Computed values

HfCl4 adsorbed on a full inhibitor layer of butanethiol (bound by BuSH + OH* → C4H9S* + H2O; 3.8 per nm²) on hydroxylated monoclinic HfO₂(1̄11) surface with 2.3 terminal and 2.3 bridging OH groups per nm² (1.31 nm² cell) was studied in transition-state theory on HSE06-D3(BJ)//r2SCAN+rVV10 (remark: not checked against measurements; it binds more strongly between the inhibitors; rates may be too high at low temperature; with estimated vibrations), where its Arrhenius E_des for intact molecular desorption at 250 °C equals 1.24 eV, its base-10 logarithm of the rate constant for desorption of the intact molecule in s⁻¹ at 150 °C equals 3.6, its base-10 logarithm of the rate constant for desorption of the intact molecule in s⁻¹ at 250 °C equals 6.5 and its base-10 logarithm of the rate constant for desorption of the intact molecule in s⁻¹ at 350 °C equals 8.4. Within transition-state theory on optB88-vdW//r2SCAN+rVV10, HfCl4 adsorbed on a full inhibitor layer of (dimethylamino)trimethylsilane (bound by SiMe3(NMe2) → SiC3H9* + C2H6N*; 0.7 per nm²) on dried amorphous SiO2, with strained, exposed Si and 1.4 free OH per nm² (1.45 nm² cell) (remark: not checked against measurements; one patch of a glass that a learned potential made; the slab has a lower form; with estimated vibrations) is found to have an Arrhenius E_des for intact molecular desorption at 250 °C of 0.98 eV, a base-10 logarithm of the rate constant for desorption of the intact molecule in s⁻¹ at 150 °C of 6.4, a base-10 logarithm of the rate constant for desorption of the intact molecule in s⁻¹ at 250 °C of 8.7 and a base-10 logarithm of the rate constant for desorption of the intact molecule in s⁻¹ at 350 °C of 10.2.